Computed values

We ran PET-OMAD-S (machine-learned potential) on MgCuIn [F-43m, cubic] and found that its longitudinal wave speed cL in a polycrystal is 3.896 km s⁻¹, its speed of sound (shear waves, polycrystal) is 1.889 km s⁻¹ and its elastic Debye temperature θD is 233.7 K.
When Zr2Ta3Nb3O12 [P1, triclinic] is calculated with GGA-PBEsol, the longitudinal wave speed cL in a polycrystal is 5.652 km s⁻¹, the speed of sound (shear waves, polycrystal) is 2.977 km s⁻¹ and the elastic Debye temperature θD is 413.2 K.
When InGaAl2P2Sb2 [P2, monoclinic] is calculated with PET-MAD-S 1.6 (machine-learned potential), the longitudinal wave speed cL in a polycrystal is 4.822 km s⁻¹, the speed of sound (shear waves, polycrystal) is 2.682 km s⁻¹ and the elastic Debye temperature θD is 300.7 K.
We ran GGA-PBEsol on FeAuNi [I4mm] and found that its longitudinal wave speed cL in a polycrystal is 4.526 km s⁻¹, its speed of sound (shear waves, polycrystal) is 2.161 km s⁻¹ and its elastic Debye temperature θD is 307.6 K.
We ran HSE06 hybrid DFT on LaY3C8 [Immm, orthorhombic] and found that its longitudinal wave speed cL in a polycrystal is 6.052 km s⁻¹, its speed of sound (shear waves, polycrystal) is 3.107 km s⁻¹ and its elastic Debye temperature θD is 423.5 K.
When Ga2Al2AsP2Sb [Cmm2, orthorhombic] is calculated with PET-OMAD-S (machine-learned potential), the longitudinal wave speed cL in a polycrystal is 5.338 km s⁻¹, the speed of sound (shear waves, polycrystal) is 3.007 km s⁻¹ and the elastic Debye temperature θD is 350.9 K.
When Rh7Sn [Fm-3m, cubic] is calculated with GFN1-xTB (tight binding), the longitudinal wave speed cL in a polycrystal is 5.307 km s⁻¹, the speed of sound (shear waves, polycrystal) is 2.888 km s⁻¹ and the elastic Debye temperature θD is 398.4 K.
When CoCuAl2 [P4/mmm, tetragonal] is calculated with GGA-PBEsol, the longitudinal wave speed cL in a polycrystal is 6.488 km s⁻¹, the speed of sound (shear waves, polycrystal) is 3.416 km s⁻¹ and the elastic Debye temperature θD is 496.4 K.